Computed values

orthorhombic barium copper selenide (BaCu₂Se₂) in Fddd, no. 70 by r2SCAN meta-GGA → magnitude of the Cu quadrupole coupling constant 10.8 MHz, max. NQR freq. (Cu) 5.40 MHz, electric field gradient Vzz at Se -11.0 ×10²¹ V/m², EFG asymmetry parameter η at the Se site 0.25
SrLaIn in P63/mmc by r2SCAN meta-GGA (remark: metallic, and in good metals electrons carry most of the heat) → Pugh ratio (K/G) 1.44, longitudinal speed of sound 3.52 km/s, transverse speed of sound 2.11 km/s, mean sound speed 2.34 km/s, Debye temperature θD 213 K, κ_min 0.41 W/m·K
monoclinic Fr₆I₅Cl in C2/m, no. 12 by r²SCAN+rVV10 → occupation n_5p per I atom 5.7, occupied I 5p band centre relative to the VBM -0.31 eV, occupation n_3p per Cl atom 5.8, occupied Cl 3p band centre relative to the VBM -1.10 eV
monoclinic NiPt intermetallic in Cm, no. 8 by HSE06 hybrid DFT → calculated electronic band gap 0.0 eV [measured: Pt0.5Ni0.5 (alloy, disordered fcc, Fm-3m): band gap 0 eV (a metal, no gap)]